β-Si₃N₄(0001) with surface group densities of 6.0 nm⁻² (OH) and 6.0 nm⁻² (NH), reaction C4H12NSi* + H2O → C4H13NOSi + H* at a full inhibitor layer of bis(dimethylamino)dimethylsilane (bound by SiMe2(NMe2)2 + H* → SiC4H12N* + C2H7N; 2.0 per nm²), 10 Pa gas pressure, 1.50 nm² cell / transition-state theory on HSE06-D3(BJ)//r2SCAN+rVV10 (remark: r2SCAN+rVV10 missed its lab check on layers' densities and losses; the slab has a lower form) / Arrhenius activation energy for reaction from the adsorbed state (250 °C) 1.49 eV / decadic logarithm of the rate coefficient in s⁻¹ for reaction out of the adsorbed state at 250 °C -2.6 / log10 of the reverse rate constant in s⁻¹ at 250 °C -3.3 / Arrhenius activation energy of the gaseous product's desorption step, 250 °C 0.95 eV / decadic logarithm of the rate constant for release of the gaseous product from the surface in s⁻¹ at 250 °C 8.8 / log10 γ (γ = reaction probability per collision) at 250 °C -16.9
amorphous Al₂O₃ surface with an OH density of 7.2 nm⁻², reaction [C6H6N]* + MoCl5 → Cl* + [C6H6N]MoCl4 at a full inhibitor layer of aniline (bound by aniline + OH* → C6H6N* + H2O; 4.5 per nm²), less one molecule per cell,, 10 Pa gas pressure, 1.11 nm² cell / transition-state theory on r2SCAN+rVV10 (remark: not checked against measurements; from a constrained structure, not a true saddle; one patch of a glass that a learned potential made; the slab has a lower form; with estimated vibrations) / Arrhenius activation energy for reaction from the adsorbed state (400 °C) 0.24 eV / log₁₀ of the Arrhenius prefactor for the surface reaction starting from the adsorbed state, in s⁻¹, at 400 °C 10.3 / decadic logarithm of the rate coefficient in s⁻¹ for reaction out of the adsorbed state at 400 °C 8.5 / log10 γ (γ = reaction probability per collision) at 400 °C -3.5
Mo (110), bare, reaction MoO2Cl2 → MoOCl2* + O* at a full inhibitor layer of butylamine (bound by BuNH2 → C4H10N* + ½ H2; 5.9 per nm²), less one molecule per cell,, 10 Pa gas pressure, 1.54 nm² cell / transition-state theory on rev-vdW-DF2//r2SCAN+rVV10 (remark: not checked against measurements; from a constrained structure, not a true saddle; the adsorbed precursor is ionized, so this holds only at about one per cell; the top may be a constrained point on the way into the layer; with estimated vibrations) / Arrhenius activation energy for reaction from the adsorbed state (400 °C) 0.36 eV / decadic logarithm of the rate coefficient in s⁻¹ for reaction out of the adsorbed state at 400 °C 9.4
amorphous SiO₂ surface with an OH density of 4.1 nm⁻², reaction O-H* + Ru(EtCp)(dmpd) → O-Ru(EtCp)* + Hdmpd (Ru(EtCp)(dmpd) = (2,4-dimethylpentadienyl)(ethylcyclopentadienyl)ruthenium) at a full inhibitor layer of trimethoxy(propyl)silane (bound by Si(nPr)(OMe)3 + H* → SiC5H13O2* + CH4O; 2.8 per nm²), less one molecule per cell,, 10 Pa gas pressure, 1.45 nm² cell / transition-state theory on rev-vdW-DF2//r2SCAN+rVV10 (remark: not checked against measurements; one patch of a glass that a learned potential made; the slab has a lower form; with estimated vibrations) / Arrhenius activation energy for reaction from the adsorbed state (250 °C) 1.03 eV / decadic logarithm of the rate coefficient in s⁻¹ for reaction out of the adsorbed state at 250 °C 2.7 / log10 of the reverse rate constant in s⁻¹ at 250 °C 12.4 / Arrhenius activation energy of the gaseous product's desorption step, 250 °C 1.27 eV / decadic logarithm of the rate constant for release of the gaseous product from the surface in s⁻¹ at 250 °C 7.5 / log10 γ (γ = reaction probability per collision) at 250 °C -14.3
Cu (111), bare, reaction HfI4 → HfI3* + I* at a full inhibitor layer of butanethiol (bound by BuSH → C4H9S* + ½ H2; 6.1 per nm²), 10 Pa gas pressure, 1.48 nm² cell / transition-state theory on r2SCAN+rVV10 (remark: not checked against measurements; a higher saddle may lie on the way; an inhibitor lifts off the surface, over an unknown barrier; an unconfirmed saddle; includes a rearrangement of the surface; the inhibitors move aside, over an unknown barrier; with estimated vibrations) / Arrhenius activation energy for reaction from the adsorbed state (250 °C) 1.96 eV / log₁₀ of the Arrhenius prefactor for the surface reaction starting from the adsorbed state, in s⁻¹, at 250 °C 12.7 / decadic logarithm of the rate coefficient in s⁻¹ for reaction out of the adsorbed state at 250 °C -6.2 / log10 γ (γ = reaction probability per collision) at 250 °C -21.4
AlN(0001) with three NH₂ and one NH₃ per four surface Al atoms, reaction Ru(cymene)(chd) → Ru(cymene)* + chd (Ru(cymene)(chd) = (1,3-cyclohexadiene)(p-cymene)ruthenium), 10 Pa gas pressure, 1.00 nm² cell / transition-state theory on r2SCAN+rVV10 (remark: this method missed its lab check on sticking probabilities; a lower path may exist; an upper limit; crowded by its periodic images; from a constrained structure, not a true saddle; the polar slab has an unscreened field; with estimated vibrations) / Arrhenius activation energy for reaction from the adsorbed state (250 °C) 2.92 eV / log₁₀ of the Arrhenius prefactor for the surface reaction starting from the adsorbed state, in s⁻¹, at 250 °C 11.9 / decadic logarithm of the rate coefficient in s⁻¹ for reaction out of the adsorbed state at 250 °C -16.3
bare Ru(0001), reaction APTES → C9H22NO3Si* + H* (by C-H scission; APTES = (3-aminopropyl)triethoxysilane), 1.01 nm² cell, gas at 10 Pa / transition-state theory on r2SCAN+rVV10 (remark: this method missed its lab check on sticking probabilities; crowded by its periodic images; with estimated vibrations) / Arrhenius activation energy for reaction from the adsorbed state (250 °C) 0.30 eV / log₁₀ of the Arrhenius prefactor for the surface reaction starting from the adsorbed state, in s⁻¹, at 250 °C 12.6 / decadic logarithm of the rate coefficient in s⁻¹ for reaction out of the adsorbed state at 250 °C 9.7 / log10 of the reverse rate constant in s⁻¹ at 250 °C 2.1 / log10 γ (γ = reaction probability per collision) at 250 °C 0.0
amorphous HfO₂ surface with an OH density of 6.7 nm⁻², reaction O-H* + HfI4 → O-HfI3* + HI, 10 Pa gas pressure, 1.19 nm² cell / transition-state theory on rev-vdW-DF2//r2SCAN+rVV10 (remark: this method missed its lab check on sticking probabilities; one patch of a glass that a learned potential made; with estimated vibrations) / Arrhenius activation energy for reaction from the adsorbed state (250 °C) 0.53 eV / decadic logarithm of the rate coefficient in s⁻¹ for reaction out of the adsorbed state at 250 °C 7.3 / log10 of the reverse rate constant in s⁻¹ at 250 °C 10.0 / log10 γ (γ = reaction probability per collision) at 250 °C 0.0
a-WO₃ surface (4.1 OH nm⁻²) representing the native oxide of tungsten, reaction Ru(cymene)(chd) → Ru(cymene)* + chd (Ru(cymene)(chd) = (1,3-cyclohexadiene)(p-cymene)ruthenium), 10 Pa gas pressure, 1.46 nm² cell / transition-state theory on HSE06-D3(BJ)//r2SCAN+rVV10 (remark: r2SCAN+rVV10 missed its lab check on sticking probabilities; a lower path may exist; an electron probably moves on adsorption; an upper limit; from a constrained structure, not a true saddle; its electronic state is in doubt; one patch of a glass that a learned potential made; the adsorbed molecule is an ion; with estimated vibrations) / Arrhenius activation energy for reaction from the adsorbed state (250 °C) 2.06 eV / decadic logarithm of the rate coefficient in s⁻¹ for reaction out of the adsorbed state at 250 °C -6.3
bare W(110), reaction MoOF4 → MoF4* + O* at a full inhibitor layer of bis(dimethylamino)dimethylsilane (bound by SiMe2(NMe2)2 → SiC4H12N* + C2H6N*; 1.3 per nm²), less one molecule per cell,, 1.48 nm² cell, gas at 10 Pa / transition-state theory on optB88-vdW//r2SCAN+rVV10 (remark: not checked against measurements; with estimated vibrations) / Arrhenius activation energy for reaction from the adsorbed state (400 °C) 0.10 eV / decadic logarithm of the rate coefficient in s⁻¹ for reaction out of the adsorbed state at 400 °C 12.5 / log10 of the reverse rate constant in s⁻¹ at 400 °C 6.7 / log10 γ (γ = reaction probability per collision) at 400 °C 0.0
amorphous Ta₂O₅ surface with an OH density of 4.7 nm⁻², reaction [C2H5O]* + MoCl5 → Cl* + [C2H5O]MoCl4 at a full inhibitor layer of ethanol (bound by EtOH + OH* → C2H5O* + H2O; 4.7 per nm²), less one molecule per cell,, 10 Pa gas pressure, 1.27 nm² cell / transition-state theory on optB88-vdW//r2SCAN+rVV10 (remark: not checked against measurements; from a constrained structure, not a true saddle; one patch of a glass that a learned potential made; the slab has a lower form; the top may be a constrained point on the way into the layer; with estimated vibrations) / Arrhenius activation energy for reaction from the adsorbed state (400 °C) 0.78 eV / decadic logarithm of the rate coefficient in s⁻¹ for reaction out of the adsorbed state at 400 °C 6.7 / log10 γ (γ = reaction probability per collision) at 400 °C -2.3
hydroxylated monoclinic ZrO2(-111), with 4.5 bridging OH per nm², carrying the product of O-H* + Ru(tmm)(CO)3 → O-Ru(CO)3(tmm·H)*, reaction Ru(CO)3(tmm·H)* + H2 → Ru(CO)2(tmm·H)(H2)* + CO, 10 Pa gas pressure, 1.33 nm² cell / transition-state theory on HSE06-D3(BJ)//r2SCAN+rVV10 (remark: not checked against measurements; a lower path may exist; the ligand could probably leave far faster unaided) / Arrhenius activation energy for reaction from the adsorbed state (250 °C) 0.97 eV / decadic logarithm of the rate coefficient in s⁻¹ for reaction out of the adsorbed state at 250 °C 4.8 / log10 of the reverse rate constant in s⁻¹ at 250 °C 11.6 / log10 γ (γ = reaction probability per collision) at 250 °C -8.7
pristine (100) surface of TiN, reaction MoOCl4 → MoOCl3* + Cl* at a full inhibitor layer of acetylacetone (enol) (bound by Hacac → C5H7O2* + ½ H2; 3.4 per nm²), 10 Pa gas pressure, 1.78 nm² cell / transition-state theory on r2SCAN+rVV10 (remark: not checked against measurements; each molecule is taken to wait as the bound ion; its electronic state is in doubt; the adsorbed precursor is ionized, so this holds only at about one per cell; with estimated vibrations) / Arrhenius activation energy for reaction from the adsorbed state (400 °C) 1.60 eV / log₁₀ of the Arrhenius prefactor for the surface reaction starting from the adsorbed state, in s⁻¹, at 400 °C 10.9 / decadic logarithm of the rate coefficient in s⁻¹ for reaction out of the adsorbed state at 400 °C -1.1 / log10 of the forward turnover frequency in s⁻¹ at 400 °C, neglecting the reverse reaction -1.1
amorphous TiO2 with 4.1 OH per nm², reaction C5H13O3Si* + H2O → C5H14O3Si + OH* at a full inhibitor layer of trimethoxy(propyl)silane (bound by Si(nPr)(OMe)3 + H* → SiC5H13O2* + CH4O; 2.0 per nm²), 1.46 nm² cell, gas at 10 Pa / transition-state theory on HSE06-D3(BJ)//r2SCAN+rVV10 (remark: r2SCAN+rVV10 missed its lab check on layers' densities and losses; one patch of a glass that a learned potential made; the reference surface relaxed to a lower form; with estimated vibrations) / Arrhenius activation energy for reaction from the adsorbed state (250 °C) 1.25 eV / decadic logarithm of the rate coefficient in s⁻¹ for reaction out of the adsorbed state at 250 °C 0.7 / log10 of the reverse rate constant in s⁻¹ at 250 °C 10.7 / Arrhenius activation energy of the gaseous product's desorption step, 250 °C 1.14 eV / decadic logarithm of the rate constant for release of the gaseous product from the surface in s⁻¹ at 250 °C 8.5 / log10 γ (γ = reaction probability per collision) at 250 °C -11.2
bare Pt(111), reaction Ru(tmm)(CO)3 → Ru(tmm)(CO)2* + CO* (Ru(tmm)(CO)3 = tricarbonyl(trimethylenemethane)ruthenium) at a full inhibitor layer of bis(dimethylamino)dimethylsilane (bound by SiMe2(NMe2)2 → SiC6H17N2* + ½ H2; 1.2 per nm²), less one molecule per cell,, 1.67 nm² cell, gas at 10 Pa / transition-state theory on rev-vdW-DF2//r2SCAN+rVV10 (remark: not checked against measurements; with estimated vibrations) / Arrhenius activation energy for reaction from the adsorbed state (250 °C) 0.35 eV / decadic logarithm of the rate coefficient in s⁻¹ for reaction out of the adsorbed state at 250 °C 9.8 / log10 of the reverse rate constant in s⁻¹ at 250 °C 7.5 / log10 of the forward turnover frequency in s⁻¹ at 250 °C, neglecting the reverse reaction 4.2
(110) face of silicon in which every outermost atom carries one hydrogen atom, reaction PH3 → PH2* + H* (opening one of the surface's Si-Si bonds), 10 Pa gas pressure, 1.25 nm² cell / transition-state theory on ωB97M-V//r2SCAN+rVV10 (remark: r2SCAN+rVV10 missed its lab check on sticking probabilities) / Arrhenius activation energy for reaction from the adsorbed state (250 °C) 2.06 eV / decadic logarithm of the rate coefficient in s⁻¹ for reaction out of the adsorbed state at 250 °C -8.9 / log10 of the reverse rate constant in s⁻¹ at 250 °C -3.7 / log10 of the forward turnover frequency in s⁻¹ at 250 °C, neglecting the reverse reaction -17.0
wurtzite CoO(0001) with 5.7 bridging OH per nm² (a model of cobalt's native oxide), reaction [C2H3O2]* + MoCl5 → Cl* + [C2H3O2]MoCl4* at a full inhibitor layer of acetic acid (bound by AcOH + OH* → C2H3O2* + H2O; 5.7 per nm²), 1.40 nm² cell, gas at 10 Pa / transition-state theory on rev-vdW-DF2//r2SCAN+rVV10 (remark: not checked against measurements; from a constrained structure, not a true saddle; its electronic state is in doubt; the adsorbed precursor is ionized, so this holds only at about one per cell; this method nearly closes the oxide's gap; with estimated vibrations) / Arrhenius activation energy for reaction from the adsorbed state (400 °C) 1.09 eV / decadic logarithm of the rate coefficient in s⁻¹ for reaction out of the adsorbed state at 400 °C 4.1 / log10 of the forward turnover frequency in s⁻¹ at 400 °C, neglecting the reverse reaction -2.5
Cu₂O(100) with 5.6 bridging OH/nm² (model of native copper oxide), reaction Ru(chd)(CO)3 → Ru(chd)(CO)2* + CO (Ru(chd)(CO)3 = tricarbonyl(1,3-cyclohexadiene)ruthenium), 10 Pa gas pressure, 1.43 nm² cell / transition-state theory on rev-vdW-DF2//r2SCAN+rVV10 (remark: this method missed its lab check on sticking probabilities) / Arrhenius activation energy for reaction from the adsorbed state (250 °C) 1.22 eV / decadic logarithm of the rate coefficient in s⁻¹ for reaction out of the adsorbed state at 250 °C 0.3 / log10 of the reverse rate constant in s⁻¹ at 250 °C 10.0 / log10 γ (γ = reaction probability per collision) at 250 °C -12.7